Task: estimate the r²SCAN-D4//ωB97X-D3(BJ) result for dissociative electron attachment to gas-phase SiOFBr yielding F⁻ and SiOBr (remark: not checked against measurements).
Answer: thermochemical threshold energy at 0 K 2.63 eV

Q: What does r²SCAN-D4//ωB97X-D3(BJ) give for electron-attachment-induced NH₂ loss from gas-phase P(NH₂)₃ giving P(NH₂)₂⁻ (remark: not checked against measurements)?
A: The thermochemical threshold energy at 0 K is 3.08 eV.

Q: What does B2GP-PLYP-D3(BJ)//ωB97X-D3(BJ) give for the gas-phase dissociative ionization e⁻ + SnH3(NH2) → SnH3⁺ + NH2 + 2 e⁻ (remark: not checked against measurements)?
A: The thermochemical threshold energy at 0 K is 10.67 eV.

Q: What does r²SCAN-D4//ωB97X-D3(BJ) give for the gas-phase ion-pair formation e⁻ + W(vinyl)Cl5 → W(vinyl)Cl4⁺ + Cl⁻ + e⁻ (remark: not checked against measurements)?
A: The thermochemical threshold energy at 0 K is 6.50 eV.

Task: estimate the ωB97M-V//ωB97X-D3(BJ) result for the gas-phase dissociative ionization e⁻ + SiMe(CF3) → SiMe + CF3⁺ + 2 e⁻ (remark: not checked against measurements).
Answer: thermochemical threshold energy at 0 K 12.17 eV

Q: What does B2GP-PLYP-D3(BJ)//ωB97X-D3(BJ) give for the gas-phase dissociative ionization e⁻ + AlH2(SH) → AlH(SH) + H⁺ + 2 e⁻ (remark: not checked against measurements)?
A: The thermochemical threshold energy at 0 K is 17.05 eV.

Task: estimate the CCSD(T)//ωB97X-D3(BJ) result for the gas-phase dissociative ionization e⁻ + HOCH2CH2OH → HOCHCH2OH⁺ + H + 2 e⁻ (parent molecule: ethylene glycol).
Answer: thermochemical threshold energy at 0 K 10.66 eV

Q: What does ωB97M-V//ωB97X-D3(BJ) give for the electron-induced cleavage of a free TeO(OH) molecule into neutral TeO, the OH⁺ fragment ion and 2 outgoing electrons (remark: not checked against measurements)?
A: The thermochemical threshold energy at 0 K is 15.71 eV.